DFT results

crystal	space group	method	result
As3KO12Pb4	P63, hexagonal	DFT-HSE06	computed minimum vertical gap between the valence and conduction bands 4.73 eV; computed E_gap with SO coupling 4.44 eV
Cs2NiAlMo4O16	P-1	r2SCAN+U	total magnetic moment per atom 0.00 Bohr magnetons per atom
(211) Al4AsSb3 surface	I-42m, tetragonal	r2SCAN+rVV10	γ_surf 0.88 J/m^2
BaGe2La9S8	Pmma, orthorhombic	DFT-r2SCAN	incompressibility 71 GPa
CaMgSe2	R-3m, rhombohedral	DD-RSH-CAM with spin-orbit coupling	computed E_g^dir − E_g (DD-RSH-CAM) 0.33 eV
Cu3In3Mg2S16Si4	P-4, tetragonal	DFT-r2SCAN	total magnetic moment per atom 0.00 Bohr magnetons per atom
As2Te3	P21/c, monoclinic	r2SCAN+rVV10	sliding energy barrier 4.97 meV/Å^2
(110) Pd9Te4 surface	P21/c, monoclinic	RPBE	γ_surf 0.42 J/m^2